Crystal  Space group  Case  Functional  Remark  Result
ordered Mg0.5Zn0.5O  Pmc2_1  Re atom occupying a Zn lattice site, alloy with an ordered atomic arrangement  DD-RSH-CAM  -  nearest-neighbour distance dNN of Re (neighbour: O), charge +4 1.74 angstrom; Re displacement from the ideal lattice site, charge state +4 0.26 angstrom; nearest-neighbour distance dNN of Re (neighbour: O), charge +3 1.83 angstrom; Re displacement from the ideal lattice site, charge state +3 0.29 angstrom; nearest-neighbour distance dNN of Re (neighbour: O), charge +2 1.86 angstrom; Re displacement from the ideal lattice site, charge state +2 0.34 angstrom
tetragonal PbTiO3  P4mm  Re on Pb's site  DFT-HSE06  this charge state isn't settled  nearest-neighbour distance dNN of Re (neighbour: O), charge +4 1.66 angstrom; Re displacement from the ideal lattice site, charge state +4 0.82 angstrom; nearest-neighbour distance dNN of Re (neighbour: O), charge +2 1.94 angstrom; Re displacement from the ideal lattice site, charge state +2 0.63 angstrom; nearest-neighbour distance dNN of Re (neighbour: O), charge 0 2.02 angstrom; Re displacement from the ideal lattice site, charge state 0 1.50 angstrom